Simulation summary

When gaseous Pb(OH)⁻ (triplet, anion of: hydroxolead) is calculated with ωB97X-D3(BJ), the Pb–O separation is 2.204 Å.

We ran ωB97X-D3(BJ) on gaseous PbOCl (name: chlorooxolead) and found that its Pb–O separation is 2.096 Å, its Pb–Cl separation is 2.436 Å and its Cl–Pb–O angle is 93 degrees.

We ran ωB97X-D3(BJ) on gaseous PbO⁺ (doublet, cation of: lead monoxide) and found that its Pb–O separation is 2.062 Å.

We ran PBE0-D3(BJ) on gaseous Pb(OH)4 and found that its Pb-O internuclear separation (center-ligand) is 2.046 Å, its intrinsic atomic orbital (IAO) charge of the central Pb atom is 1.72 e and its net atomic charge of the central lead atom by Bader partitioning is 2.09 e.